{"compound": "Cs3KHf2O6", "space_group": "P-1", "method": "DFT-HSE06", "HSE06 lattice thermal conductivity in the a direction at room temperature from the phonon BTE [W/(m K)]": 0.59, "b-axis lattice thermal conductivity at room temperature (HSE06, phonon BTE) [W/(m K)]": 0.59, "lattice thermal cond. κ_latt ∥ c (T = 300 K, HSE06, Boltzmann eq.) [W/(m K)]": 1.49, "HSE06 BTE mean free path Λ50 at 50% thermal conductivity accumulation at room temperature [nm]": 2.1, "κL,avg (300 K, isotopically pure, BTE, HSE06) [W/(m K)]": 0.90, "relative contribution of four-phonon processes to the scattering of heat-carrying modes at room temperature, from the Boltzmann transport equation with HSE06 [%]": 17.0}
{"compound": "Zn2SnGeP4", "space_group": "I-4", "method": "DFT-HSE06", "HSE06 lattice thermal conductivity in the a direction at room temperature from the phonon BTE [W/(m K)]": 32.84, "b-axis lattice thermal conductivity at room temperature (HSE06, phonon BTE) [W/(m K)]": 32.84, "lattice thermal cond. κ_latt ∥ c (T = 300 K, HSE06, Boltzmann eq.) [W/(m K)]": 32.75, "HSE06 BTE mean free path Λ50 at 50% thermal conductivity accumulation at room temperature [nm]": 456.1, "κL,avg (300 K, isotopically pure, BTE, HSE06) [W/(m K)]": 35.52, "HSE06 four-phonon scattering fraction for heat-carrying modes at room temperature [%]": 10}
{"compound": "Mg6ZnVO8", "space_group": "P4/mmm", "method": "DFT-HSE06", "remark": "without scattering by spins", "HSE06 lattice thermal conductivity in the a direction at room temperature from the phonon BTE [W/(m K)]": 23.31, "b-axis lattice thermal conductivity at room temperature (HSE06, phonon BTE) [W/(m K)]": 23.31, "lattice thermal cond. κ_latt ∥ c (T = 300 K, HSE06, Boltzmann eq.) [W/(m K)]": 20.03, "κL,avg (300 K, isotopically pure, BTE, HSE06) [W/(m K)]": 22.90, "κph at room temperature along the most thermally conductive direction, from the BTE at the HSE06 level [W/(m K)]": 23.31}
{"compound": "BaTi4O9", "space_group": "Pmmn", "method": "DFT-HSE06", "HSE06 lattice thermal conductivity in the a direction at room temperature from the phonon BTE [W/(m K)]": 3.31, "b-axis lattice thermal conductivity at room temperature (HSE06, phonon BTE) [W/(m K)]": 1.57, "lattice thermal cond. κ_latt ∥ c (T = 300 K, HSE06, Boltzmann eq.) [W/(m K)]": 1.92, "HSE06 BTE mean free path Λ50 at 50% thermal conductivity accumulation at room temperature [nm]": 1.8, "κL,avg (300 K, isotopically pure, BTE, HSE06) [W/(m K)]": 2.28, "relative contribution of four-phonon processes to the scattering of heat-carrying modes at room temperature, from the Boltzmann transport equation with HSE06 [%]": 12.1, "experiment": "thermal conductivity 0.02 W/(cm K) (ceramic, 298 K)"}
{"compound": "TlBaMg3V3O12", "space_group": "C2/c", "method": "DFT-HSE06", "HSE06 lattice thermal conductivity in the a direction at room temperature from the phonon BTE [W/(m K)]": 1.10, "b-axis lattice thermal conductivity at room temperature (HSE06, phonon BTE) [W/(m K)]": 0.89, "lattice thermal cond. κ_latt ∥ c (T = 300 K, HSE06, Boltzmann eq.) [W/(m K)]": 1.08, "HSE06 BTE mean free path Λ50 at 50% thermal conductivity accumulation at room temperature [nm]": 1.8, "κL,avg (300 K, isotopically pure, BTE, HSE06) [W/(m K)]": 1.06, "relative contribution of four-phonon processes to the scattering of heat-carrying modes at room temperature, from the Boltzmann transport equation with HSE06 [%]": 15.2}
{"compound": "CaTi2O5", "space_group": "Pmmn", "method": "DFT-HSE06", "HSE06 lattice thermal conductivity in the a direction at room temperature from the phonon BTE [W/(m K)]": 7.24, "b-axis lattice thermal conductivity at room temperature (HSE06, phonon BTE) [W/(m K)]": 4.37, "lattice thermal cond. κ_latt ∥ c (T = 300 K, HSE06, Boltzmann eq.) [W/(m K)]": 3.46, "HSE06 BTE mean free path Λ50 at 50% thermal conductivity accumulation at room temperature [nm]": 8.8, "κL,avg (300 K, isotopically pure, BTE, HSE06) [W/(m K)]": 5.06, "relative contribution of four-phonon processes to the scattering of heat-carrying modes at room temperature, from the Boltzmann transport equation with HSE06 [%]": 8.2}